Within SCAN, ferroelectric orthorhombic ZrO2 (remark: doubtful: it includes the strain energy of another functional's geometry) is found to have a structural energy difference relative to the P21/c form of 15.29 meV/atom.
LaNi2B2 (lanthanum nickel boride) in C2/c, No. 15 was studied in PBEsol, where its density of states within about 0.2 eV of the Fermi energy equals 0.507 states/eV per atom, its arithmetic mean of the Voigt and Reuss shear moduli equals 51.33 GPa, its VRH-averaged elastic modulus E equals 139.0 GPa, its Poisson's ratio (Hill) equals 0.354, its longitudinal wave velocity of the polycrystalline aggregate equals 5.616 km/s and its transverse acoustic velocity vT in polycrystalline form equals 2.669 km/s.
Within MACE-MPA-0 (machine-learned potential), In2AlN2Sb in P3m1 (remark: doubtful: the cell is unstable against strain in DFT) is found to have a C44 of 8.36 GPa, a Poisson's ratio (Hill) of 0.327, a longitudinal wave velocity of the polycrystalline aggregate of 3.685 km/s, a transverse acoustic velocity vT in polycrystalline form of 1.867 km/s and a ΘD (elastic) of 226.3 K.
LuScIn4S8 (lutetium scandium indium sulfide) in C2/m, No. 12 was studied in r2SCAN, where its shortest S–neighbor distance in the first coordination shell equals 2.549 Å and its longest center-to-vertex distance in the S coordination polyhedron equals 2.696 Å.
B3Al4P3As4 in R3m was studied in PBEsol, where its effective mass of electrons equals 0.33 m_e.
In2SnI4 (indium tin iodide) in C2/m, No. 12 was studied in PBEsol (remark: without LO-TO splitting), where its ω_max(Γ) equals 114 cm-1.
Ta2SiB in P6_3/mmc, No. 194 was studied in HISS+SOC, where its computed bandgap equals 0.00 eV.
Within r2SCAN+D3(BJ)-ATM, Al3GaO4 in C2 is found to have a mean atomic volume of 12.7 Å3/atom.